Within r²SCAN+rVV10, Tl₄RhSbCl₁₂ (P4/mmm) is found to have a field gradient Vzz (Tl) of 2.61 ×10²¹ V/m², a field gradient's asymmetry (Tl) of 0.81, a field gradient Vzz (Rh) of -1.50 ×10²¹ V/m², a field gradient's asymmetry (Rh) of 0.00, a field gradient Vzz (Sb) of 3.21 ×10²¹ V/m² and a field gradient's asymmetry (Sb) of 0.00.

Y₃IrSn (Cmcm) was studied in DFT (r2SCAN), where its field gradient Vzz (Sn) equals -18.2 ×10²¹ V/m² and its field gradient's asymmetry (Sn) equals 0.50.

Within r²SCAN+U, Rb₂FeIF₆ (I4/mmm) is found to have a field gradient Vzz (I) of 233 ×10²¹ V/m², a field gradient's asymmetry (I) of 0.00, a quadrupole coupling size (I) of 3879 MHz and a highest NQR line (I) of 1164 MHz.

NiRh₂Cu (I-4m2) was studied in DFT (r2SCAN), where its field gradient Vzz (Ni) equals -0.35 ×10²¹ V/m², its field gradient's asymmetry (Ni) equals 0.15, its quadrupole coupling size (Ni) equals 1.37 MHz, its highest NQR line (Ni) equals 0.686 MHz, its field gradient Vzz (Cu) equals 1.49 ×10²¹ V/m² and its field gradient's asymmetry (Cu) equals 0.04.

Cr2Ni6Pd (C2/m) was studied in DFT (r2SCAN), where its field gradient Vzz (Cr) equals 0.83 ×10²¹ V/m², its field gradient's asymmetry (Cr) equals 0.57, its quadrupole coupling size (Cr) equals 2.99 MHz, its highest NQR line (Cr) equals 1.58 MHz, its field gradient Vzz (Pd) equals -6.34 ×10²¹ V/m² and its field gradient's asymmetry (Pd) equals 0.23.

Within DFT (r2SCAN), Pd₆Au₂Zn (C2/m) is found to have a field gradient Vzz (Zn) of -0.70 ×10²¹ V/m², a field gradient's asymmetry (Zn) of 0.91, a quadrupole coupling size (Zn) of 2.07 MHz and a highest NQR line (Zn) of 0.556 MHz.

Rb₃PbSn₂Cl₉ (P-3m1) was studied in r²SCAN+rVV10, where its field gradient Vzz (Pb) equals -5.45 ×10²¹ V/m², its field gradient's asymmetry (Pb) equals 0.00, its field gradient Vzz (Sn) equals 0.29 ×10²¹ V/m² and its field gradient's asymmetry (Sn) equals 0.00.

Within DFT (r2SCAN), Sc2HfAl9 (P4/mmm) is found to have a field gradient Vzz (Sc) of 0.35 ×10²¹ V/m², a field gradient's asymmetry (Sc) of 0.00, a quadrupole coupling size (Sc) of 1.85 MHz, a highest NQR line (Sc) of 0.396 MHz, a field gradient Vzz (Hf) of -4.12 ×10²¹ V/m² and a field gradient's asymmetry (Hf) of 0.00.